Simulation summary

Formula	Space group	Functional	Elastic shear modulus [GPa]	Young modulus [GPa]
alpha-yttrium trialuminide	-	r²SCAN	45	113
hexagonal Ag2MgSr	P6_3/mmc	r²SCAN	17	45